compound  space group  case  method  remark  result  experiment
C$_{18}$H$_8$N$_4$O$_2$  No. 12  under 2 GPa  rVV10  -  harmonic average of the effective mass of holes over crystal directions 1.697 m0  -
SrCdGeSe4  Ama2  -  DD-RSH-CAM  -  calculated band gap E$_g$ 2.81 eV  band gap = 1.9 eV (orthorhombic)
Ag$_3$Ir$_2$Co$_5$ intermetallic  No. 156  -  GGA-PBEsol  -  mass per unit volume 12.67 g/cm3; average nearest-neighbor distance 2.517 Å; unit-cell edge length a 2.655 Å; c-axis length 21.53 Å; average distance from the Ag site to its 12 nearest neighbors 2.747 Å  -
ScNbNi$_4$Al$_2$ intermetallic  No. 187  -  SevenNet-l3i5 (machine-learned potential)  without LO-TO splitting  top zone-centre optical mode 340 cm^-1  -
FeCoNi$_4$Zn$_2$C$_2$  No. 139  -  PET-OMat-S (machine-learned potential)  without LO-TO splitting  top zone-centre optical mode 839 cm^-1  -
Ti$_3$NbC$_2$N$_2$  No. 166  under 6 GPa  GFN1-xTB (tight binding)  -  average volume per atom 8.9 Å³/atom  -
W$_3$MoS$_6$Se$_2$  No. 156  -  GGA-PBEsol  -  calculated direct band gap 0.933 eV  -
Sr$_4$AuCu$_3$ intermetallic  No. 25  -  r²SCAN  -  E$_{form}$ -0.24 eV/atom  -
Si$_3$Ge$_6$C  No. 160  +2% [0001] uniaxial strain  r²SCAN  -  unit-cell edge length a 3.813 Å; c-axis length 47.81 Å; mass per unit volume 4.403 g/cm3; average nearest-neighbor distance 2.278 Å; minimum first-shell distance around Ge 2.285 Å; longest Ge bond length in the first coordination shell 2.497 Å  -
titanium selenide (Ti$_2$Se)  No. 194  -  PBEsol+DMFT  -  largest screened d-shell local moment in the paramagnetic phase 0.137 Bohr magnetons; largest instantaneous d-shell moment m$_{inst}$ 1.632 Bohr magnetons; quasiparticle mass renormalization 1.219  -
TiAl3-type Pd$_3$In  No. 139  -2% (001) biaxial strain  r²SCAN  -  average volume per atom 15.9 Å³/atom  -
rubidium beryllium phosphide (RbBeP)  No. 194  -  r²SCAN  -  m$_e$* 0.37 m0  -
gold bromide (AuBr$_3$)  No. 14  keeping the AuCl$_3$ lattice  HLE17  -  harmonic average of the effective mass of holes over crystal directions 1.368 m0  -
Cu$_2$Ga$_4$S$_6$IBr  No. 1  under 6 GPa  r²SCAN  doubtful  m$_e$* 0.30 m0  -
K3VTe4  I-43m  -  r2SCAN+D3(BJ)-ATM  -  E$_{form}$ -0.88 eV/atom  -
Sr2NiO2Cl2  I4/mmm  spins alternating (001) planes  r²SCAN  doubtful: it includes the strain energy of another functional's geometry  ΔE relative to the ferromagnetic (FM) start 7.13 meV per Ni atom  -